cubic Ca-Ni-Pd compound Ca₂NiPd in Fm3̄m by r2SCAN+rVV10 -> net magnetic moment 0.0 μB per atom